DFT results

With HSE06 on r2SCAN geometries, we obtain for a Ga atom (neighbours O at 1.81, 1.83, 1.89 and 1.93 Å; H at 2.04 Å; nearest metal Zn at 3.13 Å; 2.04 Å from the defect) at interstitial H (charge 0; as H on metal; nearest metals Zn at 1.8 Å, Ga at 2.0 Å, Zn at 2.7 Å, In at 3.1 Å and Ga at 3.1 Å) in InGaZnO$_{4}$ (amorphous, quench rate = 270 K/ps) (remark: a learned potential made the glass; the structure isn't a minimum in HSE06; this form is never the stable one in HSE06) an atomic s spin population ρ$_{s}$ in the PAW sphere of -0.008 electrons, a spin-up minus spin-down p occupancy of the atom's PAW sphere of -0.004 electrons and an on-site d spin population (PAW sphere) of 0.012 electrons.

With HSE06 + Boltzmann transport with a constant mean free path, we obtain for ZrCuSi [Pnma] (r2SCAN structure, axes b < a < c) (remark: the same calculation in r2SCAN missed its lab check) a Hall carrier concentration n$_{H}$ at 295 K (from the magnitude of the mean R$_{H}$) of 2.12 ×10²² cm⁻³ and a μ$_{Hall}$/ℓ (T = 295 K, MFP ℓ in nm) of 1.48 cm2/V·s.

With r2SCAN on HSE06 geometries, we obtain for N on Al's site in wurtzite AlN [P63mc] (charge -3, spin 1/2, about C1 symmetry, nucleus: Al with 5 N at 1.83 to 2.17 Å, 1.97 Å from the atom with the most spin) (remark: the isotropic part lacks core polarization) a ²⁷Al Fermi contact coupling A$_{iso}$ of -15.1 MHz and a b(²⁷Al) = (A$_{∥}$ − A$_{iso}$)/2 of 0.40 MHz.

With r2SCAN+rVV10, we obtain for the reaction H* + H* → H2(g) (recombinative desorption) at neighbouring atoms of two dimers in one row (Si-H and Si-H) on otherwise clean Si(001)-2×1, strained by +3.0% in its plane (2.51 nm² cell) (remark: not checked against measurements; a bare dimer is flat rather than buckled in some state; on this stretched face a flat dimer may be lower) a reaction energy with products at infinite separation of 2.07 eV, a reaction energy, final state = products on the surface before desorption of 2.05 eV and an energy of desorption of the gaseous product of 0.02 eV.